Computed values

At the harmonic transition-state theory on r2SCAN+rVV10//rev-vdW-DF2 level, SiH$_4$(ads) → SiH$_3$(ads) + H(ads) on acetylacetonate-covered Ir(111) (1.9 ligands/nm²) (1.61 nm² cell, acac: acetylacetonate) (remark: the same calculation in rev-vdW-DF2 missed its lab check on clean surfaces' barriers; an adsorbed state may be short-lived; it may split as it lands; the path may rise further; only an estimate, as no saddle converged) shows a log10 of the forward rate constant in s⁻¹ at 200 °C of 9.6, a log10 of the forward rate constant in s⁻¹ at 300 °C of 10.0 and a log10 of the forward rate constant in s⁻¹ at 400 °C of 10.2.

According to LDA, a bilayer of BiTeI (I-Bi-Te from the bottom) on BiTeI (Te-Bi-I from the bottom) midway between AbC AcB and AbC BaC stacking (stacking listed bottom to top, anions in uppercase) (remark: not checked against measurements) has a relative energy ΔE (reference: AbC AcB stacking) of 18.85 meV per unit cell and an interlayer spacing d (between the facing atomic planes) of 3.262 Å.

At the optB88-vdW//rev-vdW-DF2 level, the reaction Ni(CH2CHCH2)(Cp)* → Ni(CH2CHCH)(Cp)* + H* on Ni/Si-terminated NiSi(111) precovered with 1.7 CH2CHCH2 per nm² (1.16 nm² cell) (remark: the same calculation in rev-vdW-DF2 missed its lab check on clean surfaces' barriers) shows an activation energy (E$_a$) relative to the adsorbed reactant state of 1.22 eV and a transition-state energy referenced to the vapor-phase reactant of -0.79 eV.

According to HSE06, a complex of gallium replacing hafnium and titanium replacing hafnium ($\mathrm{Ga_{Hf}}$–$\mathrm{Ti_{Hf}}$) in ordered Hf$_{0.5}$Zr$_{0.5}$O$_2$ (space group Pc, #7) (polar orthorhombic phase, Hf and Zr in alternate (001) planes, charge 0, spin 1/2, about C1 symmetry, nucleus: O with 2 Hf at 2.06 to 2.13 Å and 1 Zr at 2.17 Å, 4.77 Å from the atom with the most spin) (remark: a lower, rearranged state exists) has an oxygen-17 hyperfine interaction tensor eigenvalue closest to zero of -0.46 MHz, an intermediate-magnitude principal value of the ¹⁷O hyperfine tensor of -0.62 MHz, an oxygen-17 hyperfine interaction tensor eigenvalue farthest from zero of -15.5 MHz and a core-polarisation term of the isotropic ¹⁷O HFCC of 4.13 MHz.